First-principles data

At the transition-state theory on rev-vdW-DF2//r2SCAN+rVV10 level, diethyl disulfide adsorbed on a-HfO2 with a surface OH coverage of 6.7 per nm² (supercell area of 1.19 nm²) (remark: not checked against measurements; one patch of a glass that a learned potential made) shows an Arrhenius activation energy for molecular desorption (250 °C) of 0.97 eV, a log10(k_des/s⁻¹) for molecular desorption at 150 °C of 5.7, a log10(k_des/s⁻¹) for molecular desorption at 250 °C of 7.9, a log10(k_des/s⁻¹) for molecular desorption at 350 °C of 9.4 and a log10(k_des/s⁻¹) for molecular desorption at 450 °C of 10.5.
According to transition-state theory on ωB97M-V//r2SCAN+rVV10, trihydrido(trimethylamine)aluminium adsorbed on a-Si3N4 with 4.3 NH2/nm² and 4.3 NH/nm² (supercell area of 1.16 nm²) (remark: not checked against measurements; one patch of a glass that a learned potential made; the slab has a lower form) has an Arrhenius activation energy for molecular desorption (250 °C) of 1.05 eV, a log10(k_des/s⁻¹) for molecular desorption at 150 °C of 5.0, a log10(k_des/s⁻¹) for molecular desorption at 250 °C of 7.4, a log10(k_des/s⁻¹) for molecular desorption at 350 °C of 9.1 and a log10(k_des/s⁻¹) for molecular desorption at 450 °C of 10.2.
According to transition-state theory on ωB97M-V//r2SCAN+rVV10, HfCl4 adsorbed on a full inhibitor layer of butylphosphonic acid (bound by BuPO3H2 + OH* → PC4H10O3* + H2O; 4.7 per nm²), less one molecule per cell, on a-Ta2O5 with a surface OH coverage of 4.7 per nm² (supercell area of 1.27 nm²) (remark: not checked against measurements; one patch of a glass that a learned potential made; the reference layer relaxed to a lower form; the slab has a lower form; with estimated vibrations) has an Arrhenius activation energy for molecular desorption (250 °C) of 1.90 eV, a log10(k_des/s⁻¹) for molecular desorption at 150 °C of -5.2, a log10(k_des/s⁻¹) for molecular desorption at 250 °C of -0.8 and a log10(k_des/s⁻¹) for molecular desorption at 350 °C of 2.1.
According to transition-state theory on r2SCAN+rVV10, bis(tert-butylimido)bis(dimethylamido)molybdenum adsorbed on clean (0001) surface of ruthenium (supercell area of 1.57 nm²) has an Arrhenius activation energy for molecular desorption (250 °C) of 4.21 eV, a log10 of the pre-exponential factor for molecular desorption in s⁻¹ at 250 °C of 23.9, a log10(k_des/s⁻¹) for molecular desorption at 150 °C of -26.3, a log10(k_des/s⁻¹) for molecular desorption at 250 °C of -16.7, a log10(k_des/s⁻¹) for molecular desorption at 350 °C of -10.2 and a log10(k_des/s⁻¹) for molecular desorption at 450 °C of -5.5.
At the transition-state theory on rev-vdW-DF2//r2SCAN+rVV10 level, RuO4 adsorbed on a full inhibitor layer of butylphosphonic acid (bound by BuPO3H2 + OH* → PC4H10O3* + H2O; 3.4 per nm²), less one molecule per cell, on a-SiO2 with a surface OH coverage of 4.1 per nm² (supercell area of 1.45 nm²) (remark: not checked against measurements; one patch of a glass that a learned potential made; the slab has a lower form; with estimated vibrations) shows an Arrhenius activation energy for molecular desorption (250 °C) of 0.34 eV, a log10(k_des/s⁻¹) for molecular desorption at 150 °C of 11.3, a log10(k_des/s⁻¹) for molecular desorption at 250 °C of 12.1 and a log10(k_des/s⁻¹) for molecular desorption at 350 °C of 12.6.
According to transition-state theory on r2SCAN+rVV10, MoOCl4 adsorbed on hydroxylated monoclinic ZrO2(-111) with 4.5 bridging OH nm⁻² (supercell area of 1.33 nm²) (remark: not checked against measurements; includes a rearrangement of the surface) has an Arrhenius activation energy for molecular desorption (250 °C) of 2.34 eV, a log10 of the pre-exponential factor for molecular desorption in s⁻¹ at 250 °C of 18.3, a log10(k_des/s⁻¹) for molecular desorption at 150 °C of -9.5, a log10(k_des/s⁻¹) for molecular desorption at 250 °C of -4.2, a log10(k_des/s⁻¹) for molecular desorption at 350 °C of -0.6 and a log10(k_des/s⁻¹) for molecular desorption at 450 °C of 2.0.
At the transition-state theory on HSE06-D3(BJ)//r2SCAN+rVV10 level, tetrakis(dimethylamido)molybdenum adsorbed on a full inhibitor layer of (dimethylamino)trimethylsilane (bound by SiMe3(NMe2) + H* → SiC3H9* + C2H7N; 2.7 per nm²), less one molecule per cell, on amorphous Al2O3 with 7.2 OH per nm² (1.11 nm² cell) (remark: not checked against measurements; one patch of a glass that a learned potential made; the slab has a lower form; with estimated vibrations) shows an Arrhenius activation energy for molecular desorption (250 °C) of 0.89 eV, a log10(k_des/s⁻¹) for molecular desorption at 150 °C of 8.0, a log10(k_des/s⁻¹) for molecular desorption at 250 °C of 10.0 and a log10(k_des/s⁻¹) for molecular desorption at 350 °C of 11.4.
At the transition-state theory on r2SCAN+rVV10 level, MoCl5 adsorbed on a full inhibitor layer of diethyl sulfide (bound by Et2S → C2H5S* + C2H5*; 2.6 per nm²), less one molecule per cell, on bare Mo(110) (1.54 nm² cell) (remark: not checked against measurements; the reference layer relaxed to a lower form; with estimated vibrations) shows an Arrhenius activation energy for molecular desorption (400 °C) of 6.48 eV, a log10 of the pre-exponential factor for molecular desorption in s⁻¹ at 400 °C of 18.1, a log10(k_des/s⁻¹) for molecular desorption at 250 °C of -44.4, a log10(k_des/s⁻¹) for molecular desorption at 400 °C of -30.5 and a log10(k_des/s⁻¹) for molecular desorption at 550 °C of -21.6.
At the transition-state theory on r2SCAN+rVV10 level, Mo(C6H6)2 adsorbed on a full inhibitor layer of (dimethylamino)trimethylsilane (bound by SiMe3(NMe2) → SiC5H14N* + ½ H2; 2.0 per nm²), less one molecule per cell, on clean (110) surface of tungsten (supercell area of 1.48 nm²) (remark: not checked against measurements; a structure isn't fully relaxed; with estimated vibrations) shows an Arrhenius activation energy for molecular desorption (250 °C) of 3.79 eV, a log10 of the pre-exponential factor for molecular desorption in s⁻¹ at 250 °C of 17.6, a log10(k_des/s⁻¹) for molecular desorption at 150 °C of -27.6, a log10(k_des/s⁻¹) for molecular desorption at 250 °C of -19.0 and a log10(k_des/s⁻¹) for molecular desorption at 350 °C of -13.1.
At the transition-state theory on ωB97M-V//r2SCAN+rVV10 level, HfCl4 adsorbed on a full inhibitor layer of acetic acid (bound by AcOH + OH* → C2H3O2* + H2O; 3.4 per nm²) on amorphous WO3 slab with a surface OH density of 4.1 per nm², modeling the native oxide on tungsten (supercell area of 1.46 nm²) (remark: not checked against measurements; one patch of a glass that a learned potential made; with estimated vibrations) shows an Arrhenius activation energy for molecular desorption (250 °C) of 1.51 eV, a log10(k_des/s⁻¹) for molecular desorption at 150 °C of 0.3, a log10(k_des/s⁻¹) for molecular desorption at 250 °C of 3.7 and a log10(k_des/s⁻¹) for molecular desorption at 350 °C of 6.1.
At the transition-state theory on optB88-vdW//r2SCAN+rVV10 level, bis(diethylamino)silane adsorbed on bare Cu(111) (1.48 nm² cell) (remark: not checked against measurements) shows an Arrhenius activation energy for molecular desorption (250 °C) of 1.17 eV, a log10(k_des/s⁻¹) for molecular desorption at 150 °C of 6.0, a log10(k_des/s⁻¹) for molecular desorption at 250 °C of 8.7, a log10(k_des/s⁻¹) for molecular desorption at 350 °C of 10.5 and a log10(k_des/s⁻¹) for molecular desorption at 450 °C of 11.8.
At the transition-state theory on optB88-vdW//r2SCAN+rVV10 level, MoF6 adsorbed on a full inhibitor layer of butanal (bound by butanal → C4H7O* + ½ H2; 5.6 per nm²) on pristine TiN(100) (supercell area of 1.78 nm²) (remark: not checked against measurements; it binds more strongly between the inhibitors; the adsorbed precursor is ionized, so this holds only at about one per cell; with estimated vibrations) shows an Arrhenius activation energy for molecular desorption (400 °C) of 1.23 eV, a log10(k_des/s⁻¹) for molecular desorption at 250 °C of 3.4, a log10(k_des/s⁻¹) for molecular desorption at 400 °C of 6.1 and a log10(k_des/s⁻¹) for molecular desorption at 550 °C of 7.8.